Simulation summary

We ran r²SCAN + T-matrix on the manganese interstitial (Mn_i) in 3C-carborundum (#216) (q = +2, 5 unpaired spins) (remark: not checked against measurements; the defect's scattering is probably a little low; a charged defect's resonance can depend on the cell's size; leaves out scattering by the defect's spin or reorientation) and found that its lowest resonant phonon-scattering frequency (sharp or broad, from the scattering phase shifts) is 6.7 THz.